Simulation summary

compound	case	functional	remark	result
amorphous HfO₂ at an OH density of 6.7 per nm² with adsorbed Mo(cht)(CO)₂*, formed by loss of CO from Mo(cht)(CO)₃	reaction Mo(cht)(CO)2* + H2 → MoH(CO)2(cht·H)*, cell footprint 1.19 nm², gas pressure set to 10 Pa	transition-state theory on optB88-vdW//r2SCAN+rVV10	not checked against measurements; a barrierless path may exist; a lower path may exist; one patch of a glass that a learned potential made; the precursor's own reaction is doubtful; the product can fall back, so it assumes a further step that takes 1 s; the reference surface relaxed to a lower form; the saddle may be that of another motion; the surface rearranged as it relaxed	log10 of the net turnover frequency in s⁻¹ at 150 °C, neglecting competing reactions -15.3; log10 of the net turnover frequency in s⁻¹ at 250 °C, neglecting competing reactions -14.4; log10 of the net turnover frequency in s⁻¹ at 350 °C, neglecting competing reactions -13.8; log10 of the net turnover frequency in s⁻¹ at 450 °C, neglecting competing reactions -13.4
clean TiN(100) surface	reaction ZrCl4 → ZrCl3* + Cl* at a full inhibitor layer of butanethiol (bound by BuSH → C4H9S* + ½ H2; 5.6 per nm²), cell footprint 1.78 nm², gas pressure set to 10 Pa	transition-state theory on rev-vdW-DF2//r2SCAN+rVV10	not checked against measurements; from a constrained structure, not a true saddle; other bonds change too; the inhibitors move aside, over an unknown barrier; the reference layer relaxed to a lower form; the top is only an upper limit; the top may be a constrained point on the way into the layer; with estimated vibrations	log10 of the rate constant from the adsorbed state in s⁻¹ at 250 °C -18.2
clean ruthenium (0001) surface	reaction C8H10N* + H2O → PhNMe2 + OH* at a full inhibitor layer of N,N-dimethylaniline (bound by PhNMe2 → C8H10N* + ½ H2; 1.9 per nm²), simulation cell cross-section 1.57 nm²	rev-vdW-DF2//r2SCAN+rVV10	r2SCAN+rVV10 missed its lab check on layers' densities and losses	reaction energy from the separated reactants to the adsorbed products -0.48 eV; ΔE_r for non-interacting reactants going to non-interacting products 1.25 eV; energy of desorption of the volatile product 1.72 eV
a-SiO₂ with a surface OH coverage of 4.1 per nm²	reaction O-H* + MoO2Cl2 → O-MoO2Cl* + HCl at a full inhibitor layer of phenol (bound by phenol + OH* → C6H5O* + H2O; 4.1 per nm²), less one molecule per cell,, cell footprint 1.45 nm², gas pressure set to 10 Pa	transition-state theory on HSE06-D3(BJ)//r2SCAN+rVV10	not checked against measurements; one patch of a glass that a learned potential made; the slab has a lower form; with estimated vibrations	log10 of the net turnover frequency in s⁻¹ at 250 °C, neglecting competing reactions -10.3; log10 of the net turnover frequency in s⁻¹ at 400 °C, neglecting competing reactions -8.2; log10 of the net turnover frequency in s⁻¹ at 550 °C, neglecting competing reactions -6.9
clean tungsten (110) surface	reaction HfCl4 → HfCl3* + Cl* at a full inhibitor layer of butylsilane (bound by SiH3(nBu) → SiC4H11* + ½ H2; 4.7 per nm²), simulation cell cross-section 1.48 nm²	optB88-vdW//r2SCAN+rVV10	not checked against measurements; from a constrained structure, not a true saddle; other bonds change too; the top may be a constrained point on the way into the layer	E_TS relative to the separated reactants 1.04 eV; inhibitor-induced shift in transition-state energy (inhibited minus uninhibited surface, each at its best site) 3.48 eV
clean copper (111) surface	reaction RuO4 → RuO3* + O* at a full inhibitor layer of butyltrihydroxysilane (bound by Si(nBu)(OH)3 → SiC4H11O3* + ½ H2; 5.4 per nm²), cell footprint 1.48 nm², gas pressure set to 10 Pa	transition-state theory on rev-vdW-DF2//r2SCAN+rVV10	not checked against measurements; a higher saddle may lie on the way; from a constrained structure, not a true saddle; the inhibitors move aside, over an unknown barrier; the reference layer relaxed to a lower form; with estimated vibrations	log10 of the rate constant from the adsorbed state in s⁻¹ at 250 °C -17.0